Q: What does DFT-PBEsol give for Ir3Al in I4/mcm (+1% biaxial strain parallel to (001))?
A: The density of states within about 0.2 eV of the Fermi level is 0.807 states/eV per atom, the energy relative to the unstrained cell is 3.623 meV/atom and the mean in-plane stress, positive in tension is 3.965 GPa.

Q: What does vdW-DF give for Nb3Al2Mo4 in P-3m1 (-4.5% uniaxial strain along [1-100], other dimensions held)?
A: The density of states within about 0.2 eV of the Fermi level is 0.640 states/eV per atom.

Task: estimate the DFT-r2SCAN result for Ta3Co2Mo4 in P-3m1.
Answer: density of states within about 0.2 eV of the Fermi level 0.766 states/eV per atom, spin polarisation near the Fermi level 30.75 % and largest spin moment on one atom 1.821 μB

Task: estimate the DFT-PBEsol result for Ce2Pt4ZnAl3 in P-4m2 (remark: doubtful).
Answer: density of states within about 0.2 eV of the Fermi level 1.589 states/eV per atom

Task: estimate the DFT (LDA) result for Ni2AuIn in P4/mmm (+1.5% biaxial strain in the (100) plane).
Answer: density of states within about 0.2 eV of the Fermi level 0.334 states/eV per atom and mean Fermi velocity 3.634 10⁵ m/s

Q: What does r2SCAN+rVV10 give for Ta2Ru4CoNi in P4/mmm?
A: The density of states within about 0.2 eV of the Fermi level is 0.945 states/eV per atom.

Q: What does DFT-r2SCAN give for Fe3SnGe in R-3m (spins parallel)?
A: The density of states within about 0.2 eV of the Fermi level is 0.595 states/eV per atom, the spin polarisation near the Fermi level is -16.66 % and the largest spin moment on one atom is 2.568 μB.

Q: What does DFT (LDA) give for PtCo3 in Imm2?
A: The density of states within about 0.2 eV of the Fermi level is 0.852 states/eV per atom, the mean Fermi velocity is 3.519 10⁵ m/s, the spin polarisation near the Fermi level is -55.93 %, the largest spin moment on one atom is 1.707 μB, the magnetocrystalline anisotropy (positive for an easy axis) is 0.652 meV/atom and the magnetocrystalline anisotropy per volume (positive for an easy axis) is 9.155 MJ/m³.
In the lab, PtCo3 (hcp, P63/mmc) shows a magnetic anisotropy constant of 2 MJ/m³ (uniaxial Ku, rounded to one digit).

Q: What does DFT (LDA) give for ZrTiGeSi3 in C2 (+3.6% [001] uniaxial strain, lateral dimensions fixed)?
A: The density of states within about 0.2 eV of the Fermi level is 0.370 states/eV per atom, the energy relative to the unstrained cell is 19.49 meV/atom and the uniaxial stress, positive in tension is 10.87 GPa.

Task: estimate the DFT-PBEsol result for V5RhCd2 in P-4m2.
Answer: density of states within about 0.2 eV of the Fermi level 1.392 states/eV per atom

Task: estimate the AM05 result for MnTiSb2 in P-3m1 (lattice fixed to that of MnHfSb2).
Answer: density of states within about 0.2 eV of the Fermi level 0.648 states/eV per atom, mean Fermi velocity 3.752 10⁵ m/s, spin polarisation near the Fermi level -0.95 % and largest spin moment on one atom 3.692 μB

Q: What does mBEEF give for MoAg in R-3m?
A: The density of states within about 0.2 eV of the Fermi level is 0.716 states/eV per atom, the mean Fermi velocity is 6.334 10⁵ m/s and the energy relative to the Pmma structure is 20.99 meV/atom.

Q: What does DFT-r2SCAN give for Pt3B2 in Imma?
A: The density of states within about 0.2 eV of the Fermi level is 0.358 states/eV per atom.

Task: estimate the AM05 result for Cd2SSe in P4/mmm.
Answer: density of states within about 0.2 eV of the Fermi level 0.192 states/eV per atom and mean Fermi velocity 3.246 10⁵ m/s

Q: What does GW (G₀W₀@PBE) give for CsCl-type IrAl?
A: The density of states within about 0.2 eV of the Fermi level is 0.241 states/eV per atom.

Task: estimate the revTPSS result for CoSi2 (cobalt disilicide) in C2/m.
Answer: density of states within about 0.2 eV of the Fermi level 0.407 states/eV per atom

Q: What does DFT-PBEsol give for HfCuZn in P-62m?
A: The density of states within about 0.2 eV of the Fermi level is 0.664 states/eV per atom.

Task: estimate the WC result for YFe2C6 in P-31m (remark: doubtful: the cell's symmetry or starting geometry may have kept it from a lower structure).
Answer: density of states within about 0.2 eV of the Fermi level 0.509 states/eV per atom

Q: What does DFT-PBEsol give for LiNi2Al in P4/mmm?
A: The density of states within about 0.2 eV of the Fermi level is 0.427 states/eV per atom, the mean Fermi velocity is 4.736 10⁵ m/s, the shear modulus (Hill average) is 50.63 GPa, the Young's modulus (Hill average) is 132.0 GPa, the elastic constant C11 is 144.3 GPa and the elastic constant C12 is 114.7 GPa.

Q: What does WC give for Ag3LaZr2 in P4/mmm?
A: The density of states within about 0.2 eV of the Fermi level is 1.168 states/eV per atom.

Task: estimate the HISS result for IrCo2CuAl4 in R-3m.
Answer: density of states within about 0.2 eV of the Fermi level 0.455 states/eV per atom

Q: What does DFT-r2SCAN give for WNi7 in Fm-3m?
A: The density of states within about 0.2 eV of the Fermi level is 0.852 states/eV per atom, the spin polarisation near the Fermi level is -43.86 % and the largest spin moment on one atom is 0.882 μB.

Q: What does MN12-L give for Ta3Pd in Cmmm?
A: The density of states within about 0.2 eV of the Fermi level is 0.925 states/eV per atom and the mean Fermi velocity is 4.101 10⁵ m/s.

Task: estimate the BEEF-vdW result for Mg4RuCu3 in P4/mmm (lattice fixed to that of Mg4RuAg3).
Answer: density of states within about 0.2 eV of the Fermi level 0.665 states/eV per atom